Crystal & Symmetry & Functional & Calculated minimum direct band gap [eV] \\
\hline
C$_2$HfSi & P6$_3$mc, no. 186 & hybrid DFT (HSE06) & 1.835 \\